First-principles data

- reaction NH₃* + I* → NH₂* + HI* on the Ni/Si-terminated NiSi(111) surface: rev-vdW-DF2 N-H bond length in the transition state (breaking bond) 2.88 Å, H–I distance in the transition state, forming bond 1.64 Å, ν_imag of the transition state (magnitude, slab frozen) 170 cm-1, Bader charge on the adsorbate in the transition state (net) -0.76 e, zero-point energy contribution to the forward activation barrier -0.23 eV
- NH₂NH* dissociation to NH₂N* and H* on the Mo/N termination of β-Mo₂N(001): rev-vdW-DF2 N-H bond length in the transition state (breaking bond) 1.48 Å, ν_imag of the transition state (magnitude, slab frozen) 1255 cm-1, Bader charge on the adsorbate in the transition state (net) -0.76 e, zero-point energy contribution to the forward activation barrier -0.19 eV
- elementary step Ti(NH)I* → TiNI* + H* at the N/Ti-terminated (100) surface of TiN: rev-vdW-DF2 (remark: the barrier may be too low, as DFT didn't follow the whole path) N-H bond length in the transition state (breaking bond) 1.43 Å, ν_imag of the transition state (magnitude, slab frozen) 1215 cm-1, Bader charge on the adsorbate in the transition state (net) -0.53 e, zero-point energy contribution to the forward activation barrier -0.10 eV
- the reaction CH3NH* → CH3N* + H* on Al-terminated Al3Ta(110): rev-vdW-DF2 N-H bond length in the transition state (breaking bond) 1.47 Å, ν_imag of the transition state (magnitude, slab frozen) 1402 cm-1, Bader charge on the adsorbate in the transition state (net) -1.43 e, zero-point energy contribution to the forward activation barrier -0.23 eV
- elementary step CH₂NH* → CH₂N* + H* at the Al/Co-terminated (110) surface of CoAl: rev-vdW-DF2 N-H bond length in the transition state (breaking bond) 1.39 Å, ν_imag of the transition state (magnitude, slab frozen) 999 cm-1, Bader charge on the adsorbate in the transition state (net) -0.89 e, zero-point energy contribution to the forward activation barrier -0.12 eV
- surface reaction CH₂CNH_ads → CH₂CN_ads + H_ads on single-crystal Cu(111): rev-vdW-DF2 N-H bond length in the transition state (breaking bond) 1.46 Å, ν_imag of the transition state (magnitude, slab frozen) 1135 cm-1, Bader charge on the adsorbate in the transition state (net) -0.29 e, zero-point energy contribution to the forward activation barrier -0.22 eV
- O* + NH* → N* + OH* on Ir(211): rev-vdW-DF2 N-H bond length in the transition state (breaking bond) 1.29 Å, H–O distance in the transition state, forming bond 1.21 Å, ν_imag of the transition state (magnitude, slab frozen) 1183 cm-1, Bader charge on the adsorbate in the transition state (net) -1.21 e, zero-point energy contribution to the forward activation barrier -0.09 eV
- loss of one H atom from adsorbed CH₂C(CH₂)NH₂ to the surface, forming CH₂C(CH₂)NH* and H*, on Al-terminated CuAl₂(001) (θ phase): rev-vdW-DF2 N-H bond length in the transition state (breaking bond) 1.43 Å, ν_imag of the transition state (magnitude, slab frozen) 1523 cm-1, Bader charge on the adsorbate in the transition state (net) -1.60 e, zero-point energy contribution to the forward activation barrier -0.21 eV
- dissociation of CH₂NH₂* into CH₂NH* and H* on N-terminated ε-TaN(101̄1): rev-vdW-DF2 N-H bond length in the transition state (breaking bond) 1.32 Å, ν_imag of the transition state (magnitude, slab frozen) 1470 cm-1, Bader charge on the adsorbate in the transition state (net) -0.46 e, zero-point energy contribution to the forward activation barrier -0.18 eV
- elementary step NH₃* → NH₂* + H* at the Co/Si-terminated (100) surface of CoSi: rev-vdW-DF2 N-H bond length in the transition state (breaking bond) 1.33 Å, ν_imag of the transition state (magnitude, slab frozen) 988 cm-1, Bader charge on the adsorbate in the transition state (net) -0.27 e, zero-point energy contribution to the forward activation barrier -0.17 eV
- elementary step CH₃NH* → CH₃N* + H* at the Al/Ni-terminated (110) surface of NiAl: rev-vdW-DF2 N-H bond length in the transition state (breaking bond) 1.40 Å, ν_imag of the transition state (magnitude, slab frozen) 1093 cm-1, Bader charge on the adsorbate in the transition state (net) -1.12 e, zero-point energy contribution to the forward activation barrier -0.21 eV
- NH₂* + O* -> NH* + OH* on Ru (101̄5): rev-vdW-DF2 N-H bond length in the transition state (breaking bond) 1.46 Å, H–O distance in the transition state, forming bond 1.13 Å, ν_imag of the transition state (magnitude, slab frozen) 732 cm-1, Bader charge on the adsorbate in the transition state (net) -1.16 e, zero-point energy contribution to the forward activation barrier -0.15 eV